Simulation summary

- In2TeSe (space group Pmn21): TPSS (remark: doubtful: it includes the strain energy of another functional's geometry) energy of mixing ΔE_mix (reference states: InSe and InTe, both in space group Pnnm) 13.43 meV per atom